Calculated properties

Formula	Case	Method	Remark	Energy of the transition state relative to the neutral passivated site alone and a hole at the valence edge of Ge [eV]
dangling bond on a germanium atom with two Ge and one O nearest neighbors, in the vicinity of the GeO2/Ge(001) interface	0.9 Å into the Ge from interface 1, total charge +1, reaction: Ge-H → bare Ge + H in a nearby bond	HSE06	one path at one site in one model; not checked against measurements	2.19